First-principles data

r2SCAN meta-GGA run on Rb₂Se₄TaTl in I-42m, tetragonal (remark: doubtful) finished: hole mass (harmonic mean over directions) = 1.029 m_e
AM05 run on MgHgZn2Se4 in P3m1 finished: hole mass (harmonic mean over directions) = 0.200 m_e
GGA-PBEsol run on CF₂La₂ in P-3m1, trigonal finished: hole mass (harmonic mean over directions) = 3.221 m_e, shear modulus (Hill average) = 49.13 GPa, Young's modulus (Hill average) = 126.8 GPa, elastic constant C11 = 173.6 GPa, elastic constant C12 = 77.61 GPa
HSE12 run on Lu3AuO6 in P-1 (remark: doubtful) finished: hole mass (harmonic mean over directions) = 1.659 m_e
r2SCAN meta-GGA run on Pb₄Se₄TeZn in I4/m, tetragonal finished: hole mass (harmonic mean over directions) = 0.378 m_e
DFT-LDA run on K2CdGeTe4 in I-4 finished: hole mass (harmonic mean over directions) = 0.433 m_e
GGA-PBEsol run on InN₂Sc in C2/m, monoclinic (remark: doubtful) finished: hole mass (harmonic mean over directions) = 0.597 m_e
MS-PBEl run on CaGeTe₂ in P4/mmm, tetragonal (remark: doubtful) finished: hole mass (harmonic mean over directions) = 0.126 m_e
mTASK run on O₈SnSr₆ in Fm-3m, cubic finished: hole mass (harmonic mean over directions) = 1.312 m_e
r2SCAN+D3(BJ) run on CaGaO₅Ta in C2/c, monoclinic finished: hole mass (harmonic mean over directions) = 2.369 m_e
HSE06+D3(BJ) run on BiF₄Se₄Y₃ in P3m1, trigonal finished: hole mass (harmonic mean over directions) = 0.653 m_e, shear modulus (Hill average) = 43.29 GPa, Young's modulus (Hill average) = 110.1 GPa, elastic constant C11 = 174.9 GPa, elastic constant C12 = 88.70 GPa, elastic constant C13 = 37.09 GPa
GGA-PBEsol run on Al₃As₆Ga₅Sb₂ in Amm2, orthorhombic (remark: doubtful) finished: hole mass (harmonic mean over directions) = 0.107 m_e